First-principles data

Crystal & Symmetry & System & Functional & Remark & Theoretical E_g [eV] \\
\hline
Fe4P2O11 & P-1 & - & HSE06 hybrid DFT & not the ground state & 2.32 \\
Pt2Au3Ag2 & C2/m & - & HSE06 hybrid DFT & - & 0.00 \\
Al₃In₂GaN₂As₄ & Cm & - & r2SCAN meta-GGA & - & 0.00 \\
FeRhPd & P4/nmm & - & HSE12 & - & 0.00 \\
scandium platinum copper germanide (Sc₃Pt₃CuGe₂) & P6̄2m & (101̄0) face, 22.7 Å film & HISS & - & 0.00 \\
ScPtPdIn intermetallic & F4̄3m & (110) face, 6.9 Å film & BLYP & - & 0.00 \\
Hf₆PdGa₂ intermetallic & P6̄2m & (101̄0) face, 6.7 Å film & r2SCAN+SOC & - & 0.00 \\
Ge₅Sn₂C & Cmm2 & - & r2SCAN meta-GGA & - & 0.00 \\
Hf₃Ti₃GeSi₂ & P6̄2m & (101̄0) face, 12.1 Å film & HSE06 hybrid DFT & - & 0.00 \\
sodium lithium iodide (Na₄LiI₅) & Immm & (100) face, 8.9 Å film & HSE06 hybrid DFT & - & 4.30 \\
MgZn3W4O16 & C2 & - & HSE06 hybrid DFT & - & 4.56 \\
magnesium zinc oxide (MgZn₅O₆) & C2/m & - & HSE06 hybrid DFT & - & 3.11 \\